[transition-state theory on HSE06-D3(BJ)//r2SCAN+rVV10] methylated amorphous SiO2 with 2.8 × 10¹⁴ Si-CH3/cm² and 1.4 × 10¹⁴ OH/cm² (SiOCH model), chlorotrimethylsilane adsorbed, 1.45 nm² cell (remark: not checked against measurements; one patch of a glass that a learned potential made; the slab may have a lower form): Arrhenius Ea for molecular desorption at 250 °C = 0.62 eV, log10[k_des,mol (s⁻¹)] at 150 °C = 8.9, log10[k_des,mol (s⁻¹)] at 250 °C = 10.3, log10[k_des,mol (s⁻¹)] at 350 °C = 11.3, log10[k_des,mol (s⁻¹)] at 450 °C = 11.9
[transition-state theory on rev-vdW-DF2//r2SCAN+rVV10] amorphous Si3N4, surface groups: 4.3 NH2/nm² + 4.3 NH/nm², (cyclopentadienyl)tris(dimethylamido)hafnium adsorbed on a full inhibitor layer of butyltrihydroxysilane (bound by Si(nBu)(OH)3 + NH2* → SiC4H11O3* + NH3; 3.4 per nm²), less one molecule per cell,, 1.16 nm² cell (remark: not checked against measurements; one patch of a glass that a learned potential made; the reference layer relaxed to a lower form; the slab has a lower form; with estimated vibrations): Arrhenius Ea for molecular desorption at 250 °C = 1.01 eV, log10[k_des,mol (s⁻¹)] at 150 °C = 7.1, log10[k_des,mol (s⁻¹)] at 250 °C = 9.4, log10[k_des,mol (s⁻¹)] at 350 °C = 10.9